Calculated properties

[r²SCAN] Cu5Au6Zn in P2/m: electrons per atom (filled shells, Cu 3d) = 9.8, band centre from the Fermi level (filled shells, Cu 3d) = -2.56 eV, electrons per atom (filled shells, Au 5d) = 9.8, band centre from the Fermi level (filled shells, Au 5d) = -4.93 eV, electrons per atom (filled shells, Zn 3d) = 10, band centre from the Fermi level (filled shells, Zn 3d) = -7.84 eV
[r²SCAN] ErPtIn in P-62m: electrons per atom (filled shells, In 5p) = 2.2, band centre from the Fermi level (filled shells, In 5p) = -2.85 eV
[r²SCAN] Hf3Al3C in Fd-3m: electrons per atom (filled shells, Hf 5d) = 3.1, band centre from the Fermi level (filled shells, Hf 5d) = -2.29 eV, electrons per atom (filled shells, Al 3p) = 2.3, band centre from the Fermi level (filled shells, Al 3p) = -3.60 eV, electrons per atom (filled shells, C 2p) = 3.3, band centre from the Fermi level (filled shells, C 2p) = -3.26 eV
[r2SCAN+rVV10] SmAg(C2O4)(SO4)·2H2O in P21/c: electrons per atom (filled shells, C 2p) = 1.8, band centre from the valence band top (filled shells, C 2p) = -7.33 eV, electrons per atom (filled shells, S 3p) = 1.2, band centre from the valence band top (filled shells, S 3p) = -7.26 eV, electrons per atom (filled shells, O 2p) = 4.8, band centre from the valence band top (filled shells, O 2p) = -4.32 eV